First-principles data

With r2SCAN, we obtain for Al1 In2 Pd1 Pt2 Zr3 (Amm2) an optical dielectric constant (real part, 633 nm) of 7.6 and an ε″(633 nm) of 32.
Calculations on La4 O7 Se3 Si2 (I41/amd) with r2SCAN yield an average volume per atom of 17.4 A^3/atom.
With r2SCAN, we obtain for Bi2 I1 La1 O4 (P4/mmm) an energy separation between the two highest valence bands of 0.16 eV.
With r2SCAN, we obtain for C3 Nb4 Zn1 (P63/mmc) a formation energy per atom of -0.58 eV atom⁻¹.
With r2SCAN, we obtain for Mn1 Si3 Ta4 (I4/mcm) an average volume per atom of 15.1 A^3/atom.
Calculations on Ba1 Co1 F6 Mg1 (C2/c) with r2SCAN+U yield a K/μ of 2.78, a compressional wave velocity of 4.93 km s⁻¹, a transverse sound velocity of 2.43 km s⁻¹, a mean acoustic wave velocity of 2.73 km s⁻¹, a T_D of 327 K and a lower limit of lattice thermal conductivity of 0.88 W m⁻¹ K⁻¹.
Calculations on Ba2 Ge1 O4 (Pnma) with r2SCAN shifted to the HSE06 gap yield an optical absorption edge at 1 μm⁻¹ (direct transitions only) of 5.09 eV, a theoretical absorption edge offset above E_g of 0.54 eV, an optical absorption edge at 10 μm⁻¹ (direct transitions only) of 5.77 eV, an α_dir(589 nm) of 0.00 per μm and a limiting efficiency of a 0.5-micrometre-thick solar cell based on the direct absorption spectrum of 0.0 %.
Calculations on Al1 In2 Pd2 (P-3m1) with r2SCAN yield a ħω_p of 5.88 eV, a root-mean-square Fermi velocity of 10.0 ×10⁵ m/s, a bulk resistivity × electron mean free path of 15.0 ×10⁻¹⁶ Ω m², a minimum plasma energy ħω_p of 5.11 eV, an ω_p,max of 6.22 eV and a resistivity × MFP along the best axis of 13.7 ×10⁻¹⁶ Ω m².
With r2SCAN+rVV10, we obtain for Ba1 Pd1 Sc1 Te3 (P21/m) an average Bader charge of Ba of 1.38 e, an average Bader charge of Pd of -0.25 e, an average Bader charge of Sc of 1.69 e and an average Bader charge of Te of -0.94 e.
With r2SCAN, we obtain for As2 Hf1 Mn1 (P-3m1) an unsigned quadrupole coupling constant (QCC) of Mn of 12.4 MHz and a Mn NQR frequency ν_NQR (highest line) of 3.71 MHz.
Calculations on tetragonal HfF4 with r2SCAN shifted to the HSE06 gap yield a refractive index perpendicular to the c axis at 589 nm of 1.60 and a refractive index along the c axis at 589 nm of 1.59.
Calculations on Br6 Cs2 Fe1 Pb1 (Immm) with r2SCAN+U+rVV10 yield a valence-band separation E_v1 − E_v2 within the VBM spin channel of 0.10 eV.
With r2SCAN+U, we obtain for Co5 O8 Sb1 (C2/c) a C11 of 280 GPa, a C12 of 124 GPa, a C13 of 108 GPa, a C22 of 251 GPa, a C23 of 114 GPa and a C33 of 264 GPa.
With r2SCAN, we obtain for Al2 Te2 Y7 (Imm2) an average volume per atom of 28.7 A^3/atom.
With r2SCAN, we obtain for Hf3 In3 Zr2 (Pmmm) an optical dielectric constant (real part, 633 nm) of -0.78 and an ε″(633 nm) of 19.
Calculations on Cr2 Mn1 Nb1 O8 (Cmmm) with r2SCAN+U shifted to the HSE06 gap yield a theoretical absorption edge offset above E_g of 0.01 eV, an optical absorption edge at 10 μm⁻¹ (direct transitions only) of 0.97 eV, an α_dir(589 nm) of 3.8 per μm and a limiting efficiency of a 0.5-micrometre-thick solar cell based on the direct absorption spectrum of 30.9 %.
With HSE06, we obtain for Cs3TlAu6S5 (P31m) a theoretical E_g of 2.99 eV.
Calculations on Ba2 Mg6 Zn1 (C2/m) with r2SCAN yield a 5p-projected electron count per Ba site in the occupied bands of 6.0, a mean energy of the filled barium 5p states measured from the Fermi level of -14.11 eV, a 3d-projected electron count per Zn site in the occupied bands of 10 and a mean energy of the filled zinc 3d states measured from the Fermi level of -7.08 eV.
With r2SCAN+U, we obtain for KNi3(PO4)(P2O7) (P21/c) an average atomic basin volume of potassium from Bader analysis of 17.8 Å^3, an average atomic basin volume of nickel from Bader analysis of 8.9 Å^3, an average atomic basin volume of phosphorus from Bader analysis of 2.9 Å^3 and an average atomic basin volume of oxygen from Bader analysis of 13.5 Å^3.
With r2SCAN+rVV10, we obtain for Ag2 Ba1 Sb2 (P4/nmm) a CIE L* of 69, a color coordinate a* of -1, a CIE b* of -8 and a C* of 8.
Calculations on Cr1 Pt2 Rh1 (I-4m2) with r2SCAN yield a 3d-projected electron count per Cr site in the occupied bands of 4.9, a mean energy of the filled chromium 3d states measured from the Fermi level of -2.08 eV, a 4d-projected electron count per Rh site in the occupied bands of 8.2, a mean energy of the filled rhodium 4d states measured from the Fermi level of -2.71 eV, a 5d-projected electron count per Pt site in the occupied bands of 8.9 and a mean energy of the filled platinum 5d states measured from the Fermi level of -3.77 eV.
With r2SCAN+U, we obtain for Ca1 Mn1 O8 S2 (P-3m1) a valence-band separation E_v1 − E_v2 within the VBM spin channel of 0.03 eV.
With r2SCAN, we obtain for Ga2 Ir1 Pt1 Sr1 (P4/nmm) an average Bader charge of Sr of 1.42 e, an average Bader charge of Ir of -1.44 e, an average Bader charge of Pt of -0.94 e and an average Bader charge of Ga of 0.48 e.
With r2SCAN, we obtain for Al1 Pd1 Ru1 Zn1 (F-43m) a reflectivity at 450 nm of 48 %, a reflectivity at 550 nm of 51 %, a reflectivity at 633 nm of 49 % and a reflectivity at 650 nm of 50 %.
With r2SCAN, we obtain for Ac1 As2 Cs3 O6 (P-3m1) a V_zz at the Ac nucleus of 8.16 ×10²¹ V/m², an EFG asymmetry parameter η at the Ac site of 0.00, a V_zz at the As nucleus of -23.2 ×10²¹ V/m², an EFG asymmetry parameter η at the As site of 0.00, an unsigned quadrupole coupling constant (QCC) of As of 174 MHz and an As NQR frequency ν_NQR (highest line) of 87.1 MHz.
With r2SCAN, we obtain for Ba2Pd4InSb3 (P-4m2) a density of states at the Fermi level of 0.57 per eV per atom.
With r2SCAN+rVV10, we obtain for Ag1 Ce2 Cs3 S6 (C2/m) a density of states effective mass for electrons of 22 m_0, a conduction-band effective DOS at 300 K of 2.7e+21 per cm³, an energy difference between the first and second conduction bands of 0.00 eV, a hole effective mass m_h* of 2.6 m_0, a density of states effective mass of holes of 7.0 m_0 and an effective density of states in the valence band at 300 K of 4.7e+20 per cm³.
With r2SCAN, we obtain for Sc6Ge2PSe3 (C2/m) an Im ε_inter at ħω = 3 eV of 9.7 and an Im ε_inter at ħω = 5 eV of 8.4.
With r2SCAN, we obtain for Au2 In1 Pd6 (C2/m) an average volume per atom of 15.9 A^3/atom.
With r2SCAN+rVV10, we obtain for C12H12Cl4N2O2Pu (P-1) a C44 of 10.2 GPa, a C55 of 14.8 GPa, a C66 of 11.2 GPa, a C14 of -4.8 GPa, a C15 of -15.0 GPa and a C16 of 12.3 GPa.
Calculations on C9H6N3O7Tb (P-1) with r2SCAN+rVV10 yield a 5d-projected electron count per Tb site in the occupied bands of 1.2, a terbium 5d band centre (filled states only, valence band top at zero) of -4.34 eV, a 2p-projected electron count per C site in the occupied bands of 2.2, a carbon 2p band centre (filled states only, valence band top at zero) of -5.70 eV, a 2p-projected electron count per O site in the occupied bands of 4.7 and an oxygen 2p band centre (filled states only, valence band top at zero) of -3.83 eV.
With r2SCAN+U, we obtain for Cl1 Cu1 Gd1 O6 Se2 (P-1) a magnetic moment of 0.00 μB/atom.